Computed values

amorphous InGaZnO₄ quenched at 3 K/ps, O atom (bonded to 2 In and 2 Zn; 3.82 Å from the defect) at interstitial H (charge -1; as H on metal; nearest metals Zn at 1.5 Å, Ga at 2.5 Å, Ga at 2.7 Å, In at 2.9 Å and Ga at 3.0 Å); HSE06 on r2SCAN geometries (remark: such values missed their lab check; a learned potential made the glass; usually not the lowest form at this charge; includes a lasting rearrangement of the glass); ¹⁷O QCC (C_Q): -1.84 MHz